{"compound": "α-cristobalite SiO2(101) with a single-silanol surface concentration of 4.9 × 10¹⁴ cm⁻²", "system": "reaction Zn-O-H* + AlMe3 → Zn-O-AlMe2* + CH4 (next cycle's ligand exchange; following O-H* + ZnMe2 → O-ZnMe* + CH4 and then O-ZnMe* + H2O → O-Zn(OH)* + CH4; the grafted Zn is bonded to one O and one OH of the surface), lateral cell size 1.63 nm²", "method": "transition-state theory on HSE06-D3(BJ)//r²SCAN+rVV10 with a CCSD(T) cluster correction", "remark": "r2SCAN+rVV10 missed its lab check on barriers", "log10(k/s⁻¹) from the adsorbed state at 100 °C": -3.1, "log10(k/s⁻¹) from the adsorbed state at 200 °C": 0.5, "log10(k/s⁻¹) from the adsorbed state at 300 °C": 2.8, "log10(k/s⁻¹) from the adsorbed state at 400 °C": 4.5}